First-principles data

When C₂₁H₁₆NOP in #2 is calculated with hybrid DFT (HSE06), the calculated Eg is 3.4 eV.

We ran r²SCAN+rVV10 on Tl₃UGe₂Te₆ in #12 and found that its magnetic moment is 0.0 Bohr magnetons per atom.